Computed values

Compound  Symmetry  Functional  Theoretical E<sub>g</sub> [eV]
IrPdGe2  P21/m  r2SCAN  0.00
monoclinic BaAu<sub>2</sub>Si  Pm  r2SCAN  0.00
tetragonal Y<sub>5</sub>AsTe<sub>4</sub>  I4/mmm  HSE06  0.00
monoclinic Li<sub>2</sub>ThSnSe<sub>4</sub>  P2/m  HSE06  1.20
monoclinic Mg<sub>2</sub>Pt<sub>2</sub>Ge  C2/c  HSE06  0.00
monoclinic Na<sub>3</sub>CeY<sub>2</sub>S<sub>6</sub>  C2/m  HSE06  2.91
orthorhombic AlCrF<sub>5</sub>  Immm  HSE06  3.44
monoclinic Ba<sub>6</sub>RhAs<sub>2</sub>Br<sub>3</sub>  C2/m  HSE06  2.01
CsBaSiO3(OH)  P21  HSE06  5.34
CaBiMnO5  P21/c  HSE06  2.68
MgTa2(P2O7)3  P21/c  HSE06  5.32
ordered Rb0.25K0.75Cl  Pm-3m  HSE06  6.47
monoclinic Y<sub>2</sub>RuGe<sub>2</sub>  C2/m  HSE06  0.00
tetragonal SrMg<sub>2</sub>Al<sub>2</sub>  I4/mmm  r2SCAN  0.00
monoclinic C<sub>9</sub>H<sub>14</sub>Cl<sub>6</sub>N<sub>2</sub>O<sub>4</sub>  P2<sub>1</sub>  HSE06  5.65
C11H4F3NS  P-1  HSE06  4.21